Simulation summary

## Mo diffusion along the symmetric tilt grain boundary of hcp Ru with boundary plane (10-11) and tilt axis [1-210]
RPBE results
remark: the same calculation in r2SCAN missed its lab check
migration barrier of the pair of substitutional Mo and a vacancy on Ru sites (along [1-210]): 1.75 eV
migration barrier of the pair of substitutional Mo and a vacancy on Ru sites (along [10-1-2]): 2.40 eV